First-principles data

| formula | space group | system | functional | unit-cell parameter a [angstrom] | lattice parameter c [angstrom] | crystallographic density Dx [g/cm³] | average distance from each atom to its closest neighbor [angstrom] | shortest Ni–neighbor distance in the first coordination shell [angstrom] | longest Ni bond length in the first coordination shell [angstrom] |
|---|---|---|---|---|---|---|---|---|---|
| Co1 Hf3 Ni2 Si3 | P3m1, no. 156 | +1.5% [0001] uniaxial strain | r²SCAN | 3.919 | 10.97 | 9.057 | 2.436 | 2.397 | 3.248 |